Computed values

r2SCAN gives the O_{i} defect in Zr4SiC3 in P63/mmc a lattice volume expansion due to a single oxygen interstitial of 7.8 Å^3 and a change in the cell's net magnetic moment due to a single oxygen interstitial of 0.00 μ_B.

r2SCAN predicts that Hf3Te in P4/nmm has an E_form of -0.38 eV per atom.

r²SCAN+rVV10 gives the (110) surface plane of Bi3SnS6 in Cmc21 (remark: perhaps lowered by a distortion) a surface energy per unit area of 0.37 J m⁻².

r2SCAN gives NASICON-type NaTi2(AsO4)3 a ρ of 3.52 g/cm³, a formation energy with respect to competing phases of -11 meV atom⁻¹ and a cohesive energy Ec of 5.02 eV per atom.

a learned potential, on slabs that it relaxed and DFT didn't predicts that Ti6Co7 in R-3m has a mean surface energy γ of the equilibrium morphology (slabs relaxed by ML force field, not by DFT) of 2.68 J m⁻², a Wulff area fraction of the main facet family from slabs relaxed with a machine-learning potential but not with DFT of 9 %, a Wulff shape flatness (MLIP-relaxed slabs, no DFT relaxation) of 1.047, an elongation of the Wulff polyhedron based on surface slabs relaxed by a machine-learned force field instead of DFT of 1 and a Wulff shape sphericity (MLIP-relaxed slabs, no DFT relaxation) of 0.99.

r2SCAN predicts that ScNi4Si in Cmmm has a volume of 12.5 Å³/atom.

r2SCAN gives LaYNi10 in Pmmm an E_form of the lowest-energy stoichiometric antisite pair of 0.02 eV.

HSE06 gives Mg2CdO3 in Immm a theoretical band-gap energy of 3.30 eV.

r²SCAN+rVV10 gives the (010) surface plane of CsI4 in P21/c a surface energy per unit area of 0.23 J m⁻².

r²SCAN+U predicts that CaLaFeMoO6 in P21 has an E_form of -2.73 eV per atom.

r²SCAN+D4 gives β-As2Te3 a layer exfoliation energy of 18.4 meV/Å^2 and an exfoliation energy E_exf (dispersion term omitted) of 6.7 meV/Å^2.

HSE06 gives the V_{O}⁰ defect in Al2GeO5 in Pnnm a change in net magnetic moment per vacancy of 0.00 μ_B.